formula & space group & theory & result \\
\hline
Mg2NiBr6 & C2/m & r²SCAN+U+rVV10 & exfoliation energy 12.3 meV/Å²; exfoliation energy 51 meV/atom; layer ionisation energy 7.30 eV; layer electron affinity 4.53 eV \\
Ag2TeCl6 & R-3, rhombohedral & r²SCAN+rVV10 & exfoliation energy 13.0 meV/Å²; exfoliation energy 57 meV/atom; layer ionisation energy 7.08 eV \\
beryllium telluride (BeTe) & P-3m1, trigonal & r²SCAN+rVV10 & exfoliation energy 15.9 meV/Å²; exfoliation energy 54 meV/atom; layer ionisation energy 4.99 eV \\
Cu2MoO7Se & P21/c, monoclinic & r²SCAN+rVV10 & exfoliation energy 47.5 meV/Å²; exfoliation energy 81 meV/atom; layer ionisation energy 7.74 eV; layer electron affinity 6.21 eV \\
C6H4CuN6O2 & P21/m, monoclinic & r²SCAN+rVV10 & exfoliation energy 19.3 meV/Å²; exfoliation energy 38 meV/atom; layer step in vacuum level 0.89 eV; layer thickness between outermost nuclei 4.72 Å \\
GeP & R3m & r²SCAN+rVV10 & exfoliation energy 17.3 meV/Å²; exfoliation energy 49 meV/atom; layer ionisation energy 6.04 eV; layer electron affinity 4.33 eV \\
niobium triselenide (NbSe3) & P21/m, monoclinic & r²SCAN+rVV10 & exfoliation energy 26.9 meV/Å²; exfoliation energy 62 meV/atom; layer states at Fermi level 0.32 per eV per atom; layer work function 4.79 eV; layer thickness between outermost nuclei 6.15 Å \\
YAlSe3 & Cmc21 & r²SCAN+rVV10 & exfoliation energy 14.6 meV/Å²; exfoliation energy 39 meV/atom; layer ionisation energy 6.67 eV; layer electron affinity 4.35 eV; layer thickness between outermost nuclei 7.85 Å \\
TaSeS & P-3m1, trigonal & r²SCAN+rVV10 & exfoliation energy 22.4 meV/Å²; exfoliation energy 74 meV/atom; exfoliation energy from a better stacking 23.0 meV/Å²; layer states at Fermi level 0.52 per eV per atom; layer step in vacuum level 0.22 eV \\
tin monosulfide (SnS) & P4/nmm, tetragonal & r²SCAN+rVV10 & exfoliation energy 21.5 meV/Å²; exfoliation energy 88 meV/atom; exfoliation energy from a better stacking 29.6 meV/Å² \\
IrRhBa2Si2 & P-4m2, tetragonal & r²SCAN+rVV10 & exfoliation energy 39.9 meV/Å²; exfoliation energy 112 meV/atom; layer states at Fermi level 0.65 per eV per atom; layer work function 2.69 eV; layer net moment 0.95 μB per formula unit \\
palladium dioxide (PdO2) & R-3m, rhombohedral & r²SCAN+rVV10 & exfoliation energy 25.8 meV/Å²; exfoliation energy 69 meV/atom; exfoliation energy from a better stacking 26.6 meV/Å²; layer ionisation energy 7.93 eV \\
Au2CaGeS4 & I222, orthorhombic & r²SCAN+rVV10 & exfoliation energy 25.2 meV/Å²; exfoliation energy 137 meV/atom; layer ionisation energy 6.24 eV; layer electron affinity 3.82 eV \\
InBa2O3I & P4/nmm, tetragonal & r²SCAN+rVV10 & exfoliation energy 17.2 meV/Å²; exfoliation energy 22 meV/atom; layer ionisation energy 6.88 eV \\
InSbO3 & R-3 & r²SCAN+rVV10 & exfoliation energy 14.8 meV/Å²; exfoliation energy 37 meV/atom; layer ionisation energy 5.80 eV \\
C4H6Ag2F6O7S2 & P-1, triclinic & r²SCAN+rVV10 & exfoliation energy 10.6 meV/Å²; exfoliation energy 11 meV/atom; layer ionisation energy 6.15 eV; layer electron affinity 2.78 eV \\
AgSbS3 & R-3 & r²SCAN+rVV10 & exfoliation energy 22.9 meV/Å²; exfoliation energy 83 meV/atom; layer ionisation energy 6.17 eV; layer electron affinity 5.24 eV \\
In3TeCl7 & Cm, monoclinic & r²SCAN+rVV10 & exfoliation energy 10.1 meV/Å²; exfoliation energy 46 meV/atom; exfoliation energy from a better stacking 10.3 meV/Å²; layer step in vacuum level 0.34 eV \\
vanadium(III) oxybromide (VOBr) & Pmmn, orthorhombic & r²SCAN+U+rVV10 & exfoliation energy 15.8 meV/Å²; exfoliation energy 34 meV/atom; layer ionisation energy 6.29 eV; layer electron affinity 4.83 eV \\
PdSeO3 & C2/m & r²SCAN+rVV10 & exfoliation energy 24.3 meV/Å²; exfoliation energy 57 meV/atom; layer ionisation energy 4.86 eV; layer electron affinity 4.38 eV; layer thickness between outermost nuclei 4.42 Å \\
AgTe2Se3 & I4/mmm, tetragonal & r²SCAN+rVV10 & exfoliation energy 23.5 meV/Å²; exfoliation energy 65 meV/atom; exfoliation energy from a better stacking 26.7 meV/Å²; layer states at Fermi level 0.37 per eV per atom; layer work function 4.74 eV \\
IrCrTe & Amm2, orthorhombic & r²SCAN+rVV10 & exfoliation energy 26.4 meV/Å²; exfoliation energy 65 meV/atom; layer states at Fermi level 0.48 per eV per atom; layer step in vacuum level 0.10 eV; layer net moment 0.29 μB per formula unit \\
NbScS4 & C2/m, monoclinic & r²SCAN+rVV10 & exfoliation energy 20.2 meV/Å²; exfoliation energy 74 meV/atom; exfoliation energy from a better stacking 20.7 meV/Å²; layer ionisation energy 6.40 eV; layer electron affinity 6.22 eV \\
PtPSe4 & C2/m, monoclinic & r²SCAN+rVV10 & exfoliation energy 21.8 meV/Å²; exfoliation energy 79 meV/atom; exfoliation energy from a better stacking 23.3 meV/Å²; layer states at Fermi level 0.48 per eV per atom; layer work function 4.90 eV \\